Calculated properties

Ta-site Cu in amorphous Ta₄N, arithmetic mean over sites by RPBE on r²SCAN geometries (remark: not checked against measurements; a learned potential made the glass) => substitutional formation energy referenced to bulk Cu and bulk Ta 0.93 eV
clean W(110), tetrakis(dimethylamido)hafnium adsorbed on a full inhibitor layer of 1,3-diisopropylimidazol-2-ylidene (bound by IiPr → C9H15N2* + ½ H2; 1.3 per nm²), 1.48 nm² supercell, gas pressure 10 Pa by transition-state theory on rev-vdW-DF2//r²SCAN+rVV10 (remark: not checked against measurements; the reference layer relaxed to a lower form; with estimated vibrations) => log10 of the equilibrium site occupancy (fraction of sites) by the intact molecule at 250 °C, neglecting reactions -7.2
Si₄O₅N₂-covered Si(001), Si atom (bonded to 4 Si at 2.34 to 2.58 Å; 0.7 Å from the defect's centre; 4.5 Å into the Si from the interface) at a Si vacancy (charge -1; spin moment 1 μB; 5.1 Å into the Si from the interface) in a stack by PBEsol ΔSCF on HSE06 geometries (remark: atoms' shifts narrowly missed their lab check; one small model of the interface; the mean of any spin-split line; atoms move off their sites; the defect has rebonded away from its first site; includes a move of the unpaired electrons, which photoemission may not show; the frozen core made Si's shifts 12% too large in test molecules) => Si 2p CLS vs. the average BE inside defect-free Si -0.28 eV
gaseous SeOF⁺, singlet, cation of: fluorooxoselenium by ωB97X-D3(BJ) => Se–O separation 1.550 Å, Se–F separation 1.668 Å, F–Se–O angle 106 degrees
gas-phase dissociative electron attachment e⁻ + thiophene → C4H3S (SMILES [c]1ccsc1) + H⁻ by ωB97M-V//ωB97X-D3(BJ) (remark: not checked against measurements) => thermochemical onset at 0 K 4.21 eV
gas-phase reaction ScCl3(SMe2) → ScCl3 + Me2S by a collision-limit estimate on PBE0-D3(BJ) (remark: not checked against measurements) => log10 k_∞ (s⁻¹), upper bound, 200 °C 3.3, log10 k_∞ (s⁻¹), upper bound, 300 °C 5.8, log10 k_∞ (s⁻¹), upper bound, 400 °C 7.6
reaction HfF₂(g) + e⁻ → HfF⁺(g) + F⁻(g) + e⁻ by r²SCAN-D4//ωB97X-D3(BJ) (remark: not checked against measurements; the spin-orbit correction may lower a closed shell slightly too much) => thermochemical onset at 0 K 10.59 eV
homogeneous gas reaction in which WCl₅ and SiH(CH₃)₃ swap ligands to yield WHCl₄ and SiCl(CH₃)₃ by transition-state theory with Eckart tunneling on PBE0-D3(BJ)//ωB97X-D3(BJ) (remark: not checked against measurements; strong spin-orbit coupling is left out) => log10 of the bimolecular rate constant in cm³/(molecule·s) at 100 °C (high-pressure limit) -17.8, log10 of the bimolecular rate constant in cm³/(molecule·s) at 200 °C (high-pressure limit) -17.2, log10 of the bimolecular rate constant in cm³/(molecule·s) at 300 °C (high-pressure limit) -16.7, log10 of the bimolecular rate constant in cm³/(molecule·s) at 400 °C (high-pressure limit) -16.4
Si (space group Fd-3m), (100) surface, 19.0 Å slab, cut between atomic planes 1.36 Å apart, reconstructed in a cell of 7.69 × 7.69 Å, for the Si atom 0.71 Å below the outermost atom by DFT (r2SCAN) => QTAIM atomic charge -0.37 e, minimum Si-Si distance 2.331 Å
aqueous conversion of [Ni(OH)(H2O)5]²⁺ (octahedral, quartet) to [Ni(OH)(H2O)5]²⁺ (octahedral, doublet) by PBE0-D3(BJ)/SMD//B3LYP-D4 with no outer waters (remark: not checked against measurements; a ligand is largely a radical, so the oxidation state is only formal) => Gibbs energy change under standard-state conditions at 25 °C 18.1 kJ/mol
reaction Ru(acac)2(CO)2(g) + 2 BH3(g) → Ru(s) + 2 BH2OC(CH3)(CHC(CH3)(O))(g) + 1/2 C2H4(g) + CO2(g), acac: acetylacetonate by r²SCAN+rVV10//rev-vdW-DF2 (remark: this method missed its lab check, putting depositions too far uphill) => ΔE_rxn (electronic) -4.06 eV, thermodynamic driving force as ΔG of reaction at 200 °C, each gas at 1 bar -4.11 eV, thermodynamic driving force as ΔG of reaction at 300 °C, each gas at 1 bar -4.16 eV, thermodynamic driving force as ΔG of reaction at 400 °C, each gas at 1 bar -4.21 eV
calcium difluoride (space group Fm-3m), slip by 1/2[1-10] on the (111) plane, slip plane in the smaller of the interplanar spacings, 0.79 Å by DFT (r2SCAN) (remark: not checked against measurements; the crystal is soft or unstable, so it depends on the cell's height) => unstable SFE with out-of-plane relaxation only 2424 mJ/m², normalised shear displacement at the peak of the γ-line, out-of-plane relaxation only 0.5, theoretical shear strength from the maximum slope of the γ-surface slip path, with relaxation only perpendicular to the slip plane 23.30 GPa